Calculated properties

| Crystal | System | Method | Maximum Cl–Sc–S valence angle [degrees] |
|---|---|---|---|
| gaseous ScCl3(SMe2)⁺ | doublet, cation of: trichloro(dimethyl sulfide)scandium | ωB97X-D3(BJ) | 86 |